DFT results

WC predicts that YAlO3 (R-3c) (remark: doubtful: it includes the strain energy of another functional's geometry) has a heat of formation of -3.40 eV per atom. Experimentally, YAlO3 (perovskite, Pnma) has a formation enthalpy of -1813.4 kJ/mol, or -3.7589 eV/atom (298 K). HSE06 gives orthorhombic GeTe2 (Pbcn) a V/N of 30.7 Å^3/atom. PBEsol predicts that SnCd5Se5Te (P3m1) has a single-crystal elastic constant C33 of 96.49 GPa, a single-crystal elastic constant C44 of 33.06 GPa, a Hill-averaged Poisson ratio of 0.315, a polycrystalline longitudinal elastic wave velocity v_l of 3.823 km/s, a transverse elastic wave velocity in the polycrystal of 1.987 km/s and a θ_D from elastic constants of 230.7 K. r2SCAN gives trigonal BaHfO9Sn2Sr2 (P3m1) a density ρ of 6.999 g cm⁻³, an average nearest-neighbor distance ⟨d_NN⟩ of 2.204 Å, a lattice constant a of 5.802 Å, a unit-cell parameter c of 7.100 Å and an average distance from the Hf site to its 6 nearest neighbors of 2.061 Å. PBEsol predicts that orthorhombic AlO4V (Cmcm) has a V/N of 10.8 Å^3/atom. r2SCAN gives tetragonal CoCu5 (P4/mmm) (+2.25% uniaxial strain along [001]) a lowest zone-center optical phonon frequency (negative if imaginary) of 83.29 cm^-1. HSE12+SOC gives BaSrSc2Se6 (Cm) a theoretical energy gap of 2.76 eV. r2SCAN+D4 gives tetragonal ordered Mg0.2Zn0.8S (I-4) (on the lattice of MgZn4Se5) an average ε_∞ of 5.096, a mean long-wavelength refractive index of 2.257 and an optical birefringence (extraordinary minus ordinary) of -0.001. HSE06 gives orthorhombic FeMn2Nb3Ru6 (Immm) a heat of formation of -0.42 eV per atom. PBEsol gives B1 MgO (+3% shear strain between [001] and [110]) an ε(0) of 10.4. Experiment gives unstrained MgO (cubic, Fm-3m) a static permittivity of 9.65 (298 K). r2SCAN gives tetragonal Au3Mg2W (P4/mmm) a density ρ of 13.52 g cm⁻³, an average nearest-neighbor distance ⟨d_NN⟩ of 2.845 Å, a lattice constant a of 2.947 Å, a unit-cell parameter c of 11.65 Å and an average distance from the Au site to its 12 nearest neighbors of 2.881 Å. PET-OMAD-S (machine-learned potential) gives tetragonal AsIn4N2P (I-4) (-1.5% biaxial strain in the (001) plane) a strain energy per atom of 2.955 meV per atom and an avg. in-plane stress (+ = tension) of -1.563 GPa. rev-vdW-DF2 gives rhombohedral ordered InSe0.5S0.5 (R3m) a single-crystal elastic constant C13 of 12.48 GPa, a single-crystal elastic constant C33 of 32.04 GPa, a single-crystal elastic constant C44 of 10.13 GPa and a Hill-averaged Poisson ratio of 0.261. PBEsol gives triclinic MoNi10V (P-1) a heat of formation of -0.13 eV per atom. r2SCAN+SOC predicts that BaPt5 (P6/mmm) has a V/N of 19.4 Å^3/atom. PBEsol gives Ta3NbRh4 (I4/mmm) a B_0 of 257 GPa. r2SCAN gives orthorhombic BeCdSe2 (Pna2_1) an ε(0) of 9.3. r2SCAN gives rhombohedral CdO6PbY2 (R3) a lowest zone-center optical phonon frequency (negative if imaginary) of 103.5 cm^-1. rVV10 predicts that monoclinic BiCl4Sc3Se4 (Cm) has a B_0 of 27 GPa. PBEsol predicts that tetragonal Al5AuLa (P4/mmm) has a bulk resistivity at room temperature of 21.9 μΩ cm. LDA predicts that tetragonal Cr5W3 (P4/mmm) (on the lattice of V3Cr5) has a DOS within ~0.2 eV of E_F of 0.608 states/eV per atom. PBEsol predicts that AgInGa4Te4Se4 (P-42m) has a B_0 of 35 GPa. r2SCAN predicts that wurtzite MgSe (+3.6% biaxial strain in the (11-20) plane, other dimensions held) has a strain energy per atom of 22.24 meV per atom and an avg. in-plane stress (+ = tension) of 3.566 GPa. r2SCAN gives monoclinic O4TeZn (P2/c) (+3.6% biaxial strain in the (010) plane) a V/N of 11.6 Å^3/atom. TASK gives trigonal BeCd3STe3 (P3m1) a CBM effective mass of 0.20 m_e. r2SCAN+rVV10 predicts that tetragonal AgBaGa3 (I-4m2) has a V/N of 22.4 Å^3/atom. r2SCAN+D3(BJ)-ATM gives 2H-ScCuO2 (P63/mmc) (-3% uniaxial strain along [1-100], other dimensions held) a lowest zone-center optical phonon frequency (negative if imaginary) of 45.47 cm^-1, an average ε_∞ of 5.606 and a mean long-wavelength refractive index of 2.368. HSE06+D3 gives hexagonal Cl2FLa (P6_3/mmc) a density ρ of 3.880 g cm⁻³, an average nearest-neighbor distance ⟨d_NN⟩ of 2.692 Å, a lattice constant a of 4.157 Å, a unit-cell parameter c of 13.09 Å and an average distance from the Cl site to its 6 nearest neighbors of 2.983 Å. r2SCAN gives rhombohedral CdNSY (R-3m) (remark: doubtful: it includes the strain energy of another functional's geometry) a heat of formation of -0.91 eV per atom. LDA gives rhombohedral Al2B2CaO7 (R32) (at 4 GPa) an average ε_∞ of 2.543, a mean long-wavelength refractive index of 1.595 and an optical birefringence (extraordinary minus ordinary) of -0.077. AM05 predicts that half-Heusler IrSbTi (-1.2% uniaxial strain along [110]) has a V/N of 18.8 Å^3/atom. r2SCAN gives RbScMgBr6 (P312) a lowest zone-center optical phonon frequency (negative if imaginary) of 43.23 cm^-1, an average ε_∞ of 2.905, a mean long-wavelength refractive index of 1.704 and an optical birefringence (extraordinary minus ordinary) of -0.123.